Calculated properties

Calculations on the gas-phase dissociative electron attachment e⁻ + InH2(NEtMe) → InH(NEtMe)⁻ + H with r2SCAN-D4//ωB97X-D3(BJ) (remark: not checked against measurements) yield a thermochemical threshold energy at 0 K of 1.32 eV.
With r2SCAN+rVV10, we obtain for CF$_{3}$COOH on amorphous Al$_{2}$O$_{3}$ with 7.2 OH/nm² (not dissociated, surface concentration 0.90E14 cm-2) (remark: one small patch, and a learned potential made the glass; the surface is metastable, as it has a lower form; at best metastable, as a reacted form is lower in r2SCAN+rVV10) a shortest hydrogen bond (O-H···O, from the adsorbate's H to the acceptor) of 1.30 Å, a largest change in O-H bond length on adsorption of 0.155 Å, a largest change in C-O bond length on adsorption of -0.061 Å and a largest change in C-F bond length on adsorption of 0.015 Å.
With harmonic transition-state theory on r2SCAN+rVV10//rev-vdW-DF2, we obtain for the Langmuir–Hinshelwood step CuI(ad) + Al(N(CH$_{3}$)$_{2}$)2(ad) → Cu(ad) + Al(N(CH$_{3}$)$_{2}$)2I(ad) on Al-terminated θ-CuAl$_{2}$(001) (remark: the same calculation in rev-vdW-DF2 missed its lab check on barriers; the surface itself rearranges) a log10 of the backward rate constant in s⁻¹ (300 °C, per site at unit coverages) of 4.7.
With G0W0@r2SCAN + r2SCAN relaxation energies, we obtain for $\mathrm{Ti_{i}}$ in C (Fd$\bar{3}$m) (remark: a lower state may be missing; not converged with the cell's size; less sure for a partly filled d or f shell; the host's gap may be too narrow; not checked against measurements) a transition level above valence band (+1/0) of 1.47 eV, a transition level above valence band (0/-1) of 4.24 eV and a transition level above valence band (-1/-2) of 4.57 eV.
With ωB97M(2)//PBE0-D3(BJ), we obtain for the gas-phase reaction SnEt4 + NH3 → SnEt3(NH2) + C2H6 (remark: not checked against measurements; the barrier from the reactants' complex may be much higher) an activation enthalpy at 298 K (one step, from separated reactants) of 175.2 kJ/mol.
With PBEsol + Boltzmann transport with electron-phonon scattering, we obtain for fluorite-type CoSi$_{2}$ (Fm$\bar{3}$m) (remark: the same calculation in r2SCAN missed its lab check) a phonon-limited resistivity at 295 K of 8.92 μΩ cm and an electron mean free path at 295 K, as ρλ over the phonon-limited resistivity of 10.3 nm.
Calculations on Mn at the Σ9 (114)[1-10] symmetric tilt grain boundary in bcc Mo (substituting on the most compressed Mo site, one solute atom per 0.84 nm²) with r2SCAN meta-GGA (remark: this method missed its lab check) yield a segregation energy from a substitutional site in bulk Mo (negative if bound) of -0.61 eV.
Calculations on dissociation of adsorbed Si$_{2}$H$_{6}$ into 2 adsorbed SiH$_{3}$ on Ir(111) at a Si precoverage of 7.8 nm⁻² (lateral cell area: 1.03 nm²) with harmonic transition-state theory on optB88-vdW//rev-vdW-DF2 (remark: the same calculation in rev-vdW-DF2 missed its lab check on clean surfaces' barriers) yield a log10 of the forward rate constant in s⁻¹ (200 °C) of 2.1, a log10 of the forward rate constant in s⁻¹ (300 °C) of 3.6, a log10 of the forward rate constant in s⁻¹ (400 °C) of 4.7, a log10 of the backward rate constant in s⁻¹ (300 °C, per site at unit coverages) of -6.5 and a log10 of the reaction probability per collision from the gas (300 °C) of -7.7.